DFT results

r²SCAN+U gives Gd-211 (Gd211) an occupation n_3d per Cu atom of 9.2, an occupied Cu 3d band center relative to the valence band maximum of -3.58 eV, an occupation n_2p per O atom of 5.0 and an occupied O 2p band center relative to the valence band maximum of -1.99 eV. DFT-r2SCAN predicts that NbGaGe [Cmcm] has an occupation n_4d per Nb atom of 4.5, a barycentre of the filled part of the Nb 4d band referenced to the Fermi energy of -2.73 eV, an occupation n_4s per Ga atom of 1.0, a barycentre of the filled part of the Ga 4s band referenced to the Fermi energy of -6.93 eV, an occupation n_4p per Ga atom of 2.1 and a barycentre of the filled part of the Ga 4p band referenced to the Fermi energy of -3.92 eV. DFT-r2SCAN predicts that Zn$_2$Hf [P6$_3$/mmc, #194] has an occupation n_5d per Hf atom of 3.7, a barycentre of the filled part of the Hf 5d band referenced to the Fermi energy of -1.91 eV, an occupation n_3d per Zn atom of 9.9 and a barycentre of the filled part of the Zn 3d band referenced to the Fermi energy of -7.27 eV. DFT-r2SCAN predicts that nowackiite (Zn$_3$Cu$_6$As$_4$S$_{12}$) has an occupation n_4p per As atom of 2.8, an occupation n_3p per S atom of 4.8 and an occupied S 3p band center relative to the valence band maximum of -4.37 eV. DFT-r2SCAN gives Mn4Pt15Sn [P4/mmm] an occupation n_5p per Sn atom of 2.5 and a barycentre of the filled part of the Sn 5p band referenced to the Fermi energy of -5.30 eV. DFT-r2SCAN predicts that Au4AlGe [C2/c] has an occupation n_5d per Au atom of 9.7, a barycentre of the filled part of the Au 5d band referenced to the Fermi energy of -4.83 eV, an occupation n_3p per Al atom of 2.4, a barycentre of the filled part of the Al 3p band referenced to the Fermi energy of -4.80 eV, an occupation n_4s per Ge atom of 1.7 and a barycentre of the filled part of the Ge 4s band referenced to the Fermi energy of -8.14 eV. r²SCAN+rVV10 predicts that SbTe [P-3m1] has an occupation n_5p per Te atom of 4.2 and a barycentre of the filled part of the Te 5p band referenced to the Fermi energy of -3.23 eV. DFT-r2SCAN predicts that Mo$_6$W$_3$VNb$_2$ [Immm, #71] has an occupation n_4d per Nb atom of 4.2, a barycentre of the filled part of the Nb 4d band referenced to the Fermi energy of -2.54 eV, an occupation n_3d per V atom of 3.8, a barycentre of the filled part of the V 3d band referenced to the Fermi energy of -1.80 eV, an occupation n_5d per W atom of 4.9 and a barycentre of the filled part of the W 5d band referenced to the Fermi energy of -2.59 eV.